At the r2SCAN+rVV10 level, a slab model of the tetragonal Hf0.5Zr0.5O2 (112) surface (P42/nmc, free-standing, 8 cation layers) (indexed on a 3.6 × 3.6 × 5.2 Å cell, Hf and Zr in alternate planes, with 1 × (O replaced by 2 Cl) on each face per 37 Å² cell) (remark: not checked against measurements; it may have no barrier to the lower form; only metastable) shows a (d_1,2 − d_bulk)/d_bulk for cation planes numbered from the face with higher E_vac of -11.0 %, a (d_2,3 − d_bulk)/d_bulk for cation planes numbered from the face with higher E_vac of 9.0 %, a (d_3,4 − d_bulk)/d_bulk for cation planes numbered from the face with higher E_vac of -2.7 %, a (d_4,5 − d_bulk)/d_bulk for cation planes numbered from the face with higher E_vac of 3.6 %, a (d_5,6 − d_bulk)/d_bulk for cation planes numbered from the face with higher E_vac of -2.5 % and a (d_6,7 − d_bulk)/d_bulk for cation planes numbered from the face with higher E_vac of 6.4 %.